Simulation summary

amorphous HfO2 with a surface OH density of 6.7 nm⁻², F atom (bonded to H; accepting an H bond from O) of intact adsorbed HF, surface coverage 0.84 nm⁻²
functional: r2SCAN on r2SCAN+rVV10 geometries
remark: one small patch, and a learned potential made the glass; partly dissociated, with a bond stretched by over 18%; at best metastable, as a reacted form is lower
Q_Bader of F (ground state): -0.80 e
Bader charge of F with the core hole (hole charge included): 0.01 e
screening electrons gained by the adsorbate with the core hole (Bader count, which overstates charge transfer): 0.19